{"formula": "dangling Si bond with mixed Si2O back-bonding and added H, near the interface of Al₂O₃/SiO₂ on Si(001)", "case": "0.6 Å into the silicon from its upper (001) interface with SiO₂ (interface 1)", "xc": "DFT-r2SCAN", "remark": "one site in one model; this method missed its lab check", "Si-H bond length (charge state 0) [Å]": 1.485, "harmonic Si-H stretch wavenumber (charge state 0) [cm-1]": 2201, "anharmonic Si-H stretch wavenumber (charge state 0) [cm-1]": 2133, "harmonic Si-D stretch wavenumber (charge state 0) [cm-1]": 1583, "anharmonic Si-D stretch wavenumber (charge state 0) [cm-1]": 1548}
{"formula": "oxygen-vacancy complex with 2 hydrogen atoms near the interface of Al₂O₃-capped 4H-SiC(0001)", "case": "0.8 Å deep in amorphous Al₂O₃ measured from interface 1, Al₂O₃ on the (0001) Si face of 4H-SiC", "xc": "DFT-r2SCAN", "remark": "one site in one model; this method missed its lab check", "Si-H bond length (charge state +2) [Å]": 1.537, "harmonic Si-H stretch wavenumber (charge state +2) [cm-1]": 1910, "anharmonic Si-H stretch wavenumber (charge state +2) [cm-1]": 1841, "harmonic Si-D stretch wavenumber (charge state +2) [cm-1]": 1375, "anharmonic Si-D stretch wavenumber (charge state +2) [cm-1]": 1338}
{"formula": "silicon vacancy with 3 added hydrogen atoms near the interface of Si₄O₅N₂ on silicon(001)", "case": "d_int = 1.0 Å (in Si, from interface #1)", "xc": "DFT-r2SCAN", "remark": "one site in one model; this method missed its lab check", "Si-H bond length (charge state +1) [Å]": 1.479, "harmonic Si-H stretch wavenumber (charge state +1) [cm-1]": 2246, "anharmonic Si-H stretch wavenumber (charge state +1) [cm-1]": 2179, "harmonic Si-D stretch wavenumber (charge state +1) [cm-1]": 1616, "anharmonic Si-D stretch wavenumber (charge state +1) [cm-1]": 1581}
{"formula": "P on Si's site with added H near the interface of HfO2/SiO2 on Si(001)", "case": "2.1 Å into the silicon from its upper (001) interface with SiO₂ (interface 1)", "xc": "DFT-r2SCAN", "remark": "one site in one model; this method missed its lab check", "Si-H bond length (charge state 0) [Å]": 1.482, "harmonic Si-H stretch wavenumber (charge state 0) [cm-1]": 2226, "anharmonic Si-H stretch wavenumber (charge state 0) [cm-1]": 2162, "harmonic Si-D stretch wavenumber (charge state 0) [cm-1]": 1601, "anharmonic Si-D stretch wavenumber (charge state 0) [cm-1]": 1568}